With DFT (PBE), we obtain for L12 Ni$_{3}$Pt (space group Pm$\bar{3}$m) (on the lattice of PtCu3) a magnetic moment of 0.61 Bohr magnetons per atom. When unstrained Ni3Pt (Cu3Au type, Pm-3m) is measured, the saturation moment per atom is 0.415 μB (0 K, ordered state).

With WC, we obtain for antiperovskite CGaMn$_{3}$ a magnetic moment of 0.76 Bohr magnetons per atom. As measured, it has a saturation moment per atom of 0.852 μB (cubic perovskite, ferromagnetic cubic phase).

With DFT (PBE), we obtain for Ti5VO10 (space group Amm2) a magnetic moment of 0.31 Bohr magnetons per atom.

With DFT (PBE), we obtain for an ultrathin sheet of MnTe (manganese telluride) (on the lattice of CuTe) a magnetic moment of 0.85 Bohr magnetons per atom.